Computed values

compound & symmetry & functional & remark & result \\
\hline
monoclinic Mn2IrO4 & No. 10 & GGA-PBEsol & - & shear modulus (Hill average) 47.98 GPa; Young's modulus (Hill average) 129.9 GPa; largest spin moment on one atom 4.149 μB; Poisson's ratio (Hill average) 0.354; longitudinal speed of sound in a polycrystal 5.132 km/s; transverse speed of sound in a polycrystal 2.441 km/s \\
trigonal Ti3S4Te2 & No. 164 & PET-OMat-S (machine-learned potential) & doubtful: it includes the strain energy of another functional's geometry & formation energy -1.1 eV/atom \\